Calculated properties

the gas-phase dissociative electron attachment e⁻ + NbI4 → NbI3⁻ + I was studied in ωB97M-V//ωB97X-D3(BJ) (remark: not checked against measurements; unsure, as CCSD(T) disagrees), where its thermochemical threshold energy at 0 K equals -0.11 eV.

the gas-phase dissociative ionization e⁻ + Rh(acac) → Rh + acac⁺ (rearranged) + 2 e⁻ (acac: acetylacetonato) was studied in PBE0-D3(BJ)//ωB97X-D3(BJ) (remark: not checked against measurements; a ground state's spin is unsure; an atom's spin-orbit lowering may be too small), where its thermochemical threshold energy at 0 K equals 11.59 eV.

Within harmonic transition-state theory on optB88-vdW//rev-vdW-DF2, the reaction CH3C(C)CH3* → CH3C(C)CH2* + H* on Ni(111) (remark: the same calculation in rev-vdW-DF2 missed its lab check on barriers) is found to have a log10 of the forward rate constant in s⁻¹ (200 °C) of 4.3, a log10 of the forward rate constant in s⁻¹ (300 °C) of 5.7, a log10 of the forward rate constant in s⁻¹ (400 °C) of 6.7 and a log10 of the backward rate constant in s⁻¹ (300 °C, per site at unit coverages) of 7.5.

the CHCHCH* → CHCHC* + H* step on the Ni-terminated δ-Ni₂Si(100) slab (axes b < a < c) was studied in RPBE//rev-vdW-DF2 (remark: not checked against measurements), where its reaction energy (each species adsorbed separately) equals 0.30 eV.

Within rev-vdW-DF2//r²SCAN+rVV10, the reaction Ru(EtCp)2 → C14H17Ru* + H* (by C-H scission; Ru(EtCp)2 = bis(ethylcyclopentadienyl)ruthenium) at a full inhibitor layer of benzaldehyde (bound by benzaldehyde → C7H5O* + ½ H2; 2.5 per nm²) on clean Ru(0001) surface (1.57 nm² cell) (remark: not checked against measurements; the inhibitors move aside, over an unknown barrier) is found to have a transition-state energy (relative to the separated reactants) of 1.30 eV, an activation barrier (from the adsorbed state) of 2.20 eV, a shift of the transition-state energy by the inhibitor (inhibited less uninhibited surface, each at its best site) of 3.14 eV and a reaction energy (from the separated reactants to the adsorbed products) of 1.05 eV.

Within harmonic transition-state theory on RPBE//rev-vdW-DF2, the dissociation of adsorbed CH₃CCH₃ into adsorbed CH₃CCH₂ and H on the N/Ti-terminated TiN(100) surface is found to have a log10 of the forward rate constant in s⁻¹ (200 °C) of 6.1, a log10 of the forward rate constant in s⁻¹ (300 °C) of 7.5, a log10 of the forward rate constant in s⁻¹ (400 °C) of 8.5 and a log10 of the backward rate constant in s⁻¹ (300 °C, per site at unit coverages) of 4.2.

Cr replacing Zn in rhombohedral ZnInGaO₄ (No. 160) was studied in DFT-HSE06 (remark: less sure for a partly filled d or f shell; a charge may not be stable; the host's gap may be too narrow; this method missed its lab check), where its transition level above valence band (+3/+2) equals 0.28 eV and its transition level below conduction band (+3/+2) equals 2.76 eV.

Nb7P4 (C2/m) (r2SCAN structure, axes b < c < a) was studied in DFT-PBEsol, where its product ρλ of resistivity and mean free path (constant mean free path, from the conductivity's mean over directions) equals 21.6 ×10⁻¹⁶ Ω m².

interstitial O at the coincidence interface of Si-terminated CoSi2(111) with N-terminated wurtzite AlN(000-1) (most stable interstitial site, one solute atom per 1.10 nm², matched at 9:13 surface cells, rotated by 13.9°, AlN strained by 0.7% and 0.7%) was studied in DFT-r2SCAN (remark: not checked against measurements; an idealized interface, with no sites tried inside the AlN; a lower, rearranged form isn't counted; may not be fully relaxed), where its segregation energy from an interstitial site in bulk CoSi2 (negative if bound) equals -2.17 eV.

Na interstitial migration in hexagonal Ti₅Si₃ (No. 193) was studied in PBEsol on r²SCAN geometries (remark: not checked against measurements), where its migration barrier (along [001]) equals 0.66 eV, its upper bound on the migration barrier (in all three dimensions) equals 4.17 eV and its solution energy at the highest saddle (against bulk Na) equals 4.31 eV.

Within DFT-PBEsol, the band of the Si-H stretch of SiH bonded to three Si (2 modes per cell) at the reacting site before the step SiH2Cl2(g) → SiH2Cl* + Cl* (at two bonded surface atoms (bare Si and bare Si)) on Si(110) covered with hydrogen except at the reacting site (1.3 nm² cell) is found to have a mean length of the stretching bonds of 1.509 Å.

Within transition-state theory on optB88-vdW//r²SCAN+rVV10, the reaction [C6H13S]* + Hf(NMe2)4 → NMe2* + [C6H13S]Hf(NMe2)3 (Hf(NMe2)4 = tetrakis(dimethylamido)hafnium) at a full inhibitor layer of hexanethiol (bound by HexSH → C6H13S* + ½ H2; 6.1 per nm²), less one molecule per cell, on bare W(110) (1.48 nm² cell, gas at 10 Pa) (remark: not checked against measurements; from a constrained structure, not a true saddle; the final products' energy is unknown; the reference layer relaxed to a lower form; with estimated vibrations) is found to have a log10 of the net rate per site in s⁻¹, ignoring competing reactions (150 °C) of -79.2, a log10 of the net rate per site in s⁻¹, ignoring competing reactions (250 °C) of -65.4 and a log10 of the net rate per site in s⁻¹, ignoring competing reactions (350 °C) of -55.9.

Within DFT-r2SCAN, the complex formed by a H interstitial and a native O interstitial in alpha-quartz SiO₂ (No. 154) (charge +1) (remark: such values missed their lab check; the frozen core may make Si's shifts 10 to 20% too large) is found to have an initial-state Si 2p binding-energy shift from the perfect crystal (mean over 2 atoms 2.7 Å from the defect's centre) of 1.70 eV, an initial-state Si 2p binding-energy shift from the perfect crystal (one atom 2.8 Å from the defect's centre) of 0.99 eV, an initial-state Si 2p binding-energy shift from the perfect crystal (one atom 2.9 Å from the defect's centre) of 0.73 eV and an initial-state Si 2p binding-energy shift from the perfect crystal (one atom 3.1 Å from the defect's centre) of 0.95 eV.

the gas-phase electron-impact dissociative ionization IrS₃ + e⁻ → IrS₂⁺ (rearranged) + S + 2e⁻ was studied in B2GP-PLYP-D3(BJ)//ωB97X-D3(BJ) (remark: not checked against measurements; a ground state's spin is unsure), where its thermochemical threshold energy at 0 K equals 13.12 eV.

the gas-phase dissociative electron attachment e⁻ + In(allyl) → In⁻ + allyl was studied in PBE0-D3(BJ)//ωB97X-D3(BJ) (remark: not checked against measurements; a structure keeps a stray imaginary mode; an atom's spin-orbit lowering may be too small), where its thermochemical threshold energy at 0 K equals 1.47 eV.

free-standing single layer of 1T-HfS₂ with one adsorbed sulfur atom was studied in DFT-HSE06 (remark: a charge is only barely stable), where its most stable charge with Fermi level in mid gap equals 0.00 e, its highest stable charge equals 2 e and its lowest stable charge equals -2 e.

Within scalar-relativistic PBE0, an isolated pair of neutral Li and C atoms (lowest electronic state found, head-on collision, by centre-of-mass energy) (remark: not checked against measurements) is found to have a distance of closest approach (at 1000 eV) of 0.1349 Å and a distance of closest approach (at 3000 eV) of 0.0615 Å.

Within DFT-r2SCAN, the N_O defect in a-In-Ga-Zn-O with a cation ratio of In:Ga:Zn = 1:1:2 (at an O site originally bonded to Zn at 1.92 Å, Zn at 1.95 Å, In at 2.11 Å) (remark: a learned potential made the glass; not checked against measurements, and a related check on crystals missed; a single hole may be bound too weakly; one site in one model) is found to have a transition level below conduction band (0/-1) of 0.48 eV and a transition level above valence band (0/-1) of 0.85 eV.

Within r²SCAN+rVV10//rev-vdW-DF2, the reaction Pt(MeCp)* → Pt(cyclo[C(CH2)CHCHCHCH])* + H* on Si-terminated PtSi(011) (axes b < a < c) (remark: the same calculation in rev-vdW-DF2 missed its lab check) is found to have an activation barrier from the adsorbed reactant of 0.58 eV.

C on O's site in bixbyite In2O3 (Ia-3) (charge -1, 1 unpaired electron, no free-carrier scattering, 1e20 defects/cm³) was studied in HSE06 (partly with r²SCAN force constants) + T-matrix and Boltzmann transport (remark: the same calculation in r2SCAN missed its lab check on dopants that give free carriers; leaves out scattering by the defect's spin or reorientation; the change in the bonds probably reaches beyond the atoms calculated), where its mean phonon-defect scattering rate from the mass change alone (0.5 THz) equals 1.7e-05 ns⁻¹, its mean phonon-defect scattering rate from the mass change alone (1 THz) equals 0.00026 ns⁻¹, its mean phonon-defect scattering rate from the mass change alone (1.5 THz) equals 0.0013 ns⁻¹, its mean phonon-defect scattering rate from the mass change alone (2 THz) equals 0.0038 ns⁻¹, its mean phonon-defect scattering rate from the mass change alone (3 THz) equals 0.014 ns⁻¹ and its mean phonon-defect scattering rate from the mass change alone (4 THz) equals 0.017 ns⁻¹.

a (110) superlattice of rock-salt MgO and BeO (5 and 1 cation planes in turn, stress-free, space group Pm) was studied in r²SCAN+rVV10 (remark: not checked against measurements), where its mean bond length of Mg equals 2.088 Å, its shortest bond of Mg equals 2.023 Å, its effective coordination number of Mg equals 5.9, its largest displacement of Mg from its ideal site equals 0.13 Å, its mean bond length of Be equals 1.584 Å and its shortest bond of Be equals 1.575 Å.

An O atom (bonded to 3 In and 1 Zn; to 2 In and 2 Zn without the defect; 3.01 Å from the defect) at interstitial H (charge -1; as a hydroxyl; nearest metals Zn at 2.3 Å, Zn at 2.5 Å, In at 2.7 Å, In at 2.9 Å and In at 2.9 Å) in amorphous In-Zn oxide (In:Zn = 2:1) was studied in LAK on r²SCAN geometries (remark: such values missed their lab check; a learned potential made the glass; it may ionize in a larger cell; metals trap two of the electrons, and in HSE06 such forms are almost never as stable as charge +1; includes a lasting rearrangement of the glass), where its quadrupole coupling C_Q of ¹⁷O equals -2.61 MHz.

amorphous indium zinc oxide (1:3 In:Zn) with one O replaced by N (mean over sites) was studied in HSE06 (relaxed in HSE06) (remark: a learned potential made the glass; not checked against measurements, and a related check on crystals missed), where its transition level below conduction band (+1/0) equals 0.56 eV, its transition level below conduction band (0/-1) equals 0.73 eV, its transition level above valence band (+1/-1) equals 1.46 eV, its transition level above valence band (+1/0) equals 1.54 eV and its transition level above valence band (0/-1) equals 1.37 eV.

Within DFT-r2SCAN, a Ga atom (neighbours O at 1.83, 1.83 and 1.87 Å; nearest metal Zn at 2.80 Å; 1.69 Å from the defect) with the most spin in its sphere at an O vacancy (charge +1; the missing O was bonded to 1 Ga and 3 Zn; nearest metals Ga at 1.7 Å, Zn at 1.8 Å, Zn at 2.8 Å, Zn at 2.8 Å and Zn at 3.1 Å) in a-GaZnO (Ga:Zn = 1:5) (remark: not checked against measurements; a learned potential made the glass; this method's Ga and In couplings were 30 to 70% too small in two measured radicals; the isotropic part lacks core polarization; this form is never the stable one in HSE06) is found to have an isotropic ⁶⁹Ga hyperfine coupling of 1357 MHz, a principal ⁶⁹Ga hyperfine value (smallest in size) of 1291 MHz, a principal ⁶⁹Ga hyperfine value (middle in size) of 1294 MHz and a principal ⁶⁹Ga hyperfine value (largest in size) of 1486 MHz.